{"formula": "Fe2Pd5Pt4", "sg": "P2/m, #10", "xc": "r²SCAN", "avg. Bader vol. (Fe) [Å^3]": 9.6, "avg. Bader vol. (Pd) [Å^3]": 15.2, "avg. Bader vol. (Pt) [Å^3]": 17.3}
{"formula": "Sm2UO6", "sg": "Immm, #71", "xc": "r²SCAN", "volume per atom [A^3/atom]": 13.1}
{"formula": "LaIn3Bi2", "sg": "C2/c, #15", "xc": "r2SCAN+rVV10", "R at λ = 450 nm [%]": 64, "R at λ = 550 nm [%]": 68, "R at λ = 633 nm [%]": 71, "R at λ = 650 nm [%]": 71}
{"formula": "MoRhPd2", "sg": "R3m", "xc": "r²SCAN", "avg. Bader vol. (Mo) [Å^3]": 13.5, "avg. Bader vol. (Rh) [Å^3]": 14.9, "avg. Bader vol. (Pd) [Å^3]": 15.2}
{"formula": "MnSnGe2Br8", "sg": "P-1", "xc": "r2SCAN+U+rVV10 shifted to the HSE06 gap", "long-wavelength index of refraction": 2.28, "ion-clamped dielectric constant": 5.21, "refractive index n (λ = 589 nm)": 2.44, "double refraction at long wavelengths": 0.057, "birefringence at 589 nm": 0.076, "Abbe's number": 9.6}
{"formula": "Ti3W3B4", "sg": "Amm2", "xc": "r²SCAN", "⟨q_Bader⟩(Ti) [e]": 1.27, "⟨q_Bader⟩(W) [e]": 0.33, "⟨q_Bader⟩(B) [e]": -1.20}
{"formula": "argyrodite Li6O(PO4)Br", "xc": "r²SCAN", "elastic constant C11 [GPa]": 110, "elastic constant C12 [GPa]": 41.5, "elastic constant C44 [GPa]": 38.9}
{"formula": "LaPtGa2Al4", "sg": "P4/mmm", "xc": "r²SCAN", "DOS at EF with SOC [per eV per atom]": 0.21}
{"formula": "C2H6O", "sg": "Pc", "xc": "r2SCAN+rVV10", "elastic shear modulus [GPa]": 5.3, "elastic modulus (E) [GPa]": 13.7, "Poisson's coefficient ν": 0.29, "volumetric mass density [g/cm³]": 1.12, "K [GPa]": 10.1, "AU": 1.2}
{"formula": "Ca3Rh2In2", "sg": "Pbcm, #57", "xc": "r²SCAN", "plasma frequency [eV]": 2.03, "root mean square (RMS) electron velocity on the Fermi surface [×10⁵ m/s]": 2.69, "product of electrical resistivity ρ and carrier mean free path λ [×10⁻¹⁶ Ω m²]": 35.1, "minimum plasma frequency [eV]": 1.71, "largest principal value of ωp [eV]": 2.18, "resistivity × MFP along the best axis [×10⁻¹⁶ Ω m²]": 29.6}
{"formula": "double perovskite Sr2HoTaO6", "xc": "r²SCAN", "elastic constant C46 [GPa]": 6.0}
{"formula": "AcFeN2", "sg": "P3121, #152", "xc": "r²SCAN", "avg. Bader vol. (Fe) [Å^3]": 10.3, "avg. Bader vol. (Ac) [Å^3]": 22.8, "avg. Bader vol. (N) [Å^3]": 15.1}